Within DD-r²SCAN, an O monovacancy in HfO2 [No. 29] (O sublattice position coordinated by 4 Hf atoms, mean separation 2.18 Å, total spin magnetization 1 μB (charge state -1), 0 μB (charge state -2)) is found to have a total mass-weighted distortion ΔQ (-1/-2) of 2.53 amu^½ Å and a ΔR_max between charge states -1 and -2 of 0.12 Å. Within hybrid DFT (HSE06), a N interstitial in 4H-SiC [No. 186] (total magnetic moment 1 μB for q = +2 and 0 μB for q = +1) is found to have a total mass-weighted distortion ΔQ (+2/+1) of 0.93 amu^½ Å and a ΔR_max between charge states +2 and +1 of 0.08 Å. Ir replacing Si in alpha-quartz SiO2 [No. 154] (N↑ − N↓ equivalent to 2 μB at q = +1 and 3 μB at q = 0, higher-lying local minimum at q = +1) was studied in DFT (r2SCAN), where its total mass-weighted distortion ΔQ (+1/0) equals 3.87 amu^½ Å and its ΔR_max between charge states +1 and 0 equals 0.34 Å. Within hybrid DFT (HSE06), interstitial C in beta-Si3N4 [P63/m] (net spin 0 μB at charge +4 and 1 μB at charge +3) (remark: an unsure charge correction) is found to have a total mass-weighted distortion ΔQ (+4/+3) of 1.39 amu^½ Å and a ΔR_max between charge states +4 and +3 of 0.24 Å. Substitutional Sn paired with a H interstitial in c-Si (N↑ − N↓ equivalent to 0 μB at q = +1 and 1 μB at q = 0, higher-lying local minimum at q = 0) was studied in HISS (remark: one charge is never the lowest (negative U)), where its total mass-weighted distortion ΔQ (+1/0) equals 2.32 amu^½ Å and its ΔR_max between charge states +1 and 0 equals 0.36 Å. Within HISS, As replacing Ga in wurtzite GaN [No. 186] (total magnetic moment 1 μB for q = +1 and 0 μB for q = 0) (remark: one charge is never the lowest (negative U)) is found to have a total mass-weighted distortion ΔQ (+1/0) of 3.18 amu^½ Å and a ΔR_max between charge states +1 and 0 of 0.54 Å.